crystal & space group & case & functional & remark & mean electron effective mass [electron masses] \\
\hline
Be$_{2}$Mg$_{3}$Se$_{2}$Te$_{3}$ & R3m, rhombohedral & - & DFT-PBEsol & - & 0.22 \\
Sr$_{2}$CuAuO$_{4}$ & C2/m, monoclinic & - & DFT-PBEsol & doubtful: two programs disagree under PBEsol & 0.64 \\
RbCl2 & I4/mmm & +3% biaxial strain in the (110) plane, other dimensions held & BEEF-vdW & - & 1.73 \\
copper(I) dicyanamide & Pnma, orthorhombic & biaxial ε$_{∥}$ = -2%, (001) plane & DFT-PBEsol & - & 0.71 \\